DFT results

According to r2SCAN, tetragonal La4PS3 (I4/mmm) has an elastic constant C33 of 193.1 GPa, an elastic constant C44 of 29.46 GPa, a Poisson's ratio (Hill average) of 0.265, a longitudinal speed of sound in a polycrystal of 5.141 km/s, a transverse speed of sound in a polycrystal of 2.909 km/s and an elastic Debye temperature of 324.6 K.
At the r2SCAN level, Sn substituting for Sb in Cu3SbSe4 (P-43m) (1 in 4) shows a lattice constant a of 5.650 Å, a mean distance from the doped site to its 4 nearest neighbours of 2.587 Å and a change in volume per atom of -0.401 %.
At the HISS+SOC level, orthorhombic Nb2TlV3 (Amm2) shows a volume of 16.1 Å³/atom.
At the r2SCAN level, a (100)-oriented monoclinic CoNi2Si6 surface (C2/m) (3.8 Å film) shows a work function of 4.70 eV.
According to HSE06, Sc2SiSe (Cmcm) has a theoretical band gap of 0.00 eV.
According to PBEsol, a (110)-oriented cubic AlCrHfRu surface (F-43m) (19.8 Å film) has a work function of 4.42 eV.
According to MACE-MPA-0 (machine-learned potential), tetragonal AgC2K (P4/mmm) has a bulk modulus of 38 GPa.
At the r2SCAN level, hexagonal Fe3SiW2 (P63/mmc) (remark: doubtful; without LO-TO splitting) shows a highest zone-center phonon frequency of 484 cm-1.
At the r2SCAN+rVV10 level, a nanosheet of monoclinic Bi3Ga2SbTe9 (Cm) (2 layers) shows a mean distance to the nearest neighbour of 2.856 Å, a height between the outermost atoms of 18.64 Å and a mean spacing of the layers of 10.69 Å.
At the r2SCAN+rVV10 level, the point defect Al_Au⁰ in orthorhombic AlAu2Sr2 (Fdd2) (30-atom cell) shows a density of states within about 0.4 eV of the Fermi level of 0.539 states/eV per atom.
At the r2SCAN+rVV10 level, trigonal CrNaSe2 (P-3m1) shows a largest spin moment on one atom of 3.070 μB. When CrNaSe2 (R-3m) is measured, the ordered moment is 2.36 μB (for Cr, powder neutron diffraction).
At the LAK level, K2Li3AgV2O8 (P-4) (remark: doubtful: it includes the strain energy of another functional's geometry) shows a formation energy of -2.33 eV/atom.